First-principles data

SnPb3SSe2Te in Pmm2 | HSE06 (remark: doubtful: it includes the strain energy of another functional's geometry) | energy relative to the ordered Pmmm structure: 9.730 meV per atom
La2GeBr2, sheet, +1.6% biaxial strain in its plane | LDA | total energy per atom referenced to zero strain: 3.640 meV per atom | average in-plane stress (tensile positive): 1.169 N/m
orthorhombic Br2 Cs4 F1 H1 in Cmmm, no. 65 | CHGNet 0.3.0+D3(BJ) (machine-learned potential) | volume per atom: 36.3 Å³ per atom
fluorite hafnia | LDA | electron band mass: 0.78 m_0